r²SCAN with spin–orbit coupling gives holes in CaLaAl3O7 in P21 (remark: The holes are so heavy that they may hop rather than move in bands, which the calculation assumes) a thermoelectric power at 900 K and a carrier density of 1e+18 cm⁻³ of 835 μV K⁻¹, a thermoelectric power at 900 K and a carrier density of 1e+19 cm⁻³ of 637 μV K⁻¹, a thermoelectric power at 900 K and a carrier density of 1e+20 cm⁻³ of 439 μV K⁻¹ and a thermoelectric power at 900 K and a carrier density of 1e+21 cm⁻³ of 242 μV K⁻¹.
r²SCAN+rVV10 gives As₂Sr₃ in Pnma, no. 62 a Sr RMS displacement per axis at 298 K of 0.108 Å and an As RMS displacement per axis at 298 K of 0.102 Å.